crystal  case  functional  remark  result
gaseous Ga(hfac)  name: (hexafluoroacetylacetonato)gallium  binary-encounter-Bethe (BEB) theory on G0W0 levels//ωB97X-D3(BJ)  not checked against measurements  total electron-impact ionization cross section at 10 eV 0.0265 Å²; total electron-impact ionization cross section at 12 eV 0.538 Å²; total electron-impact ionization cross section at 15 eV 1.53 Å²; total electron-impact ionization cross section at 20 eV 4.47 Å²; total electron-impact ionization cross section at 30 eV 10.6 Å²; total electron-impact ionization cross section at 50 eV 17.3 Å²
gaseous HiPr-fmd  name: N,N'-diisopropylformamidine  binary-encounter-Bethe (BEB) theory on G0W0 levels//ωB97X-D3(BJ)  not checked against measurements  total electron-impact ionization cross section at 10 eV 0.327 Å²; total electron-impact ionization cross section at 12 eV 0.951 Å²; total electron-impact ionization cross section at 15 eV 3.30 Å²; total electron-impact ionization cross section at 20 eV 8.75 Å²; total electron-impact ionization cross section at 30 eV 16.8 Å²; total electron-impact ionization cross section at 50 eV 23.5 Å²
gaseous MnH(CO)5  name: pentacarbonylhydridomanganese  binary-encounter-Bethe (BEB) theory on G0W0 levels//ωB97X-D3(BJ)  not checked against measurements  total electron-impact ionization cross section at 10 eV 0.230 Å²; total electron-impact ionization cross section at 12 eV 0.768 Å²; total electron-impact ionization cross section at 15 eV 1.64 Å²; total electron-impact ionization cross section at 20 eV 4.68 Å²; total electron-impact ionization cross section at 30 eV 10.6 Å²; total electron-impact ionization cross section at 50 eV 16.3 Å²
gaseous NiCl2(NMe3)  name: dichloro(trimethylamine)nickel  binary-encounter-Bethe (BEB) theory on Hartree-Fock orbitals with an ωB97M-V threshold  not checked against measurements; its ionization threshold is unsure  total electron-impact ionization cross section at 10 eV 0.0105 Å²; total electron-impact ionization cross section at 12 eV 0.311 Å²
gaseous MoSCl2  name: dichlorosulfidomolybdenum  binary-encounter-Bethe (BEB) theory on G0W0 levels//ωB97X-D3(BJ)  not checked against measurements  total electron-impact ionization cross section at 10 eV 0.0671 Å²; total electron-impact ionization cross section at 12 eV 0.541 Å²; total electron-impact ionization cross section at 15 eV 2.94 Å²; total electron-impact ionization cross section at 20 eV 6.86 Å²; total electron-impact ionization cross section at 30 eV 11.7 Å²; total electron-impact ionization cross section at 50 eV 15.1 Å²
gaseous Co(NH2)2  name: diamidocobalt  binary-encounter-Bethe (BEB) theory on G0W0 levels//ωB97X-D3(BJ)  not checked against measurements  total electron-impact ionization cross section at 10 eV 0.270 Å²; total electron-impact ionization cross section at 12 eV 0.889 Å²; total electron-impact ionization cross section at 15 eV 2.06 Å²; total electron-impact ionization cross section at 20 eV 4.10 Å²; total electron-impact ionization cross section at 30 eV 6.85 Å²; total electron-impact ionization cross section at 50 eV 9.28 Å²
gaseous SbH2(OEt)  name: ethoxodihydridoantimony  binary-encounter-Bethe (BEB) theory on G0W0 levels//ωB97X-D3(BJ)  not checked against measurements  total electron-impact ionization cross section at 10 eV 0.0146 Å²; total electron-impact ionization cross section at 12 eV 0.637 Å²; total electron-impact ionization cross section at 15 eV 2.21 Å²; total electron-impact ionization cross section at 20 eV 5.23 Å²; total electron-impact ionization cross section at 30 eV 9.44 Å²; total electron-impact ionization cross section at 50 eV 12.6 Å²
gaseous Se(NHMe)(NEtMe)  name: (ethylmethylamido)(methylamido)selenium  binary-encounter-Bethe (BEB) theory on G0W0 levels//ωB97X-D3(BJ)  not checked against measurements  total electron-impact ionization cross section at 10 eV 0.605 Å²; total electron-impact ionization cross section at 12 eV 1.65 Å²; total electron-impact ionization cross section at 15 eV 3.85 Å²; total electron-impact ionization cross section at 20 eV 8.60 Å²; total electron-impact ionization cross section at 30 eV 15.4 Å²; total electron-impact ionization cross section at 50 eV 20.7 Å²